First-principles data

crystal; theory; energy relative to the starting structure [eV]
Si: silicon with 4 H added, structure 2704d3; PBEsol; -2.73